Calculated properties

melt-quenched amorphous InGaZnO₄ (quench rate 3 K/ps), O atom (bonded to 1 In, 1 Ga and 1 Zn; 3.98 Å from the defect) at interstitial H (charge +1; as a hydroxyl; nearest metals Zn at 2.4 Å, Zn at 2.4 Å, In at 2.6 Å, Zn at 2.7 Å and In at 2.9 Å)
functional: r2SCAN
remark: not checked against measurements; a learned potential made the glass; without the cell's charged background, about 0.2 eV higher per unit of positive charge; with the core hole its sign may differ
initial-state O 1s binding-energy shift (relative to its element's mean in the defect-free film): 0.41 eV
initial-state O 1s binding-energy shift (relative to the same atom without the defect): 0.03 eV